Computed values

compound	space group	case	experimental value	method	a-axis lattice constant [Å]	unit-cell parameter c [Å]	theoretical density [g/cc]	average distance from each atom to its closest neighbor [Å]	shortest S nearest-neighbour distance [Å]	distance from sulfur to the furthest atom in its first coordination sphere [Å]
4Hb-TaS2	P63/mmc	+0.5% biaxial strain in the (0001) plane	unstrained TaS2 (4Hb, P63/mmc): a = 3.332, c = 23.62 Å; unstrained TaS2 (trigonal): density = 7.1 g/cm³ (powder, pyknometric)	r²SCAN+D3(BJ)	3.358	23.71	7.029	2.468	2.462	2.473